First-principles data

Compound	Theory	Calculated least direct gap [eV]
tetragonal Ruddlesden-Popper Hf2Sr3O7	r2SCAN meta-GGA	4.41